| Formula | Space group | System | Method | Calculated band gap [eV] |
|---|---|---|---|---|
| GaCdBa | P6<sub>3</sub>/mmc | - | PBEsol+SOC | 0.00 |
| SnSi3 | P2/m | on the lattice of GeSi3 | r²SCAN+rVV10 | 0.00 |